First-principles data

Compound; Symmetry; Theory; Ta–V nearest-neighbor distance [Å]; Shortest Ta–Ta distance [Å]; Ta–Pt nearest-neighbor distance [Å]
Ta2VPt; Ama2; DFT (r2SCAN); 2.51; 2.56; 2.79